DFT results

Formula, Symmetry, Method, Result, measured
ZrSe5, "Cmcm, orthorhombic", r2SCAN+D3(BJ), density 5.128 g/cm³; mean distance to the nearest neighbour 2.543 Å; lattice constant a 3.704 Å; lattice constant b 13.78 Å; lattice constant c 12.34 Å; mean distance from the Se site to its first shell of neighbours 2.706 Å, -
TiMnAu6, "P4/mmm, tetragonal", r2SCAN, density 15.40 g/cm³; mean distance to the nearest neighbour 2.881 Å; lattice constant a 4.074 Å; mean distance from the Au site to its 12 nearest neighbours 2.904 Å, -
CuAlSe2, Pmn21, r2SCAN, density 4.728 g/cm³; mean distance to the nearest neighbour 2.354 Å, "CuAlSe2 (chalcopyrite, I-42d): density = 4.7 g/cm³"
ordered BaSn0.5Ge0.5O3, "P4/mmm, tetragonal", r2SCAN, density 7.132 g/cm³; mean distance to the nearest neighbour 2.128 Å; lattice constant a 4.046 Å; lattice constant c 7.995 Å; mean distance from the Ge site to its 6 nearest neighbours 1.972 Å, -